compound & system & functional & remark & mean relative energy of all O-site configurations, each locally relaxed only, vs. the lowest-energy structure found, charge +2 [eV] & standard deviation of the energy over all O sites at charge +2, each only locally relaxed [eV] \\
\hline
oxygen vacancy in amorphous In–Ga–Zn–O (In:Ga:Zn = 3:1:1) & number of atoms: 168, sample index: 5 & r2SCAN & a learned potential made the glass; not checked against measurements & 1.21 & 0.60 \\